We ran the Boltzmann equation for a metal (r2SCAN, scaled by Ziman's formula, with PBEsol's spin-orbit correction) on trigonal Ti4Hg2ON [P-3m1, no. 164] and found that its phonon-limited resistivity at 77 K by Ziman's formula in r2SCAN, with any correction for spin-orbit coupling is 4.03 μΩ cm.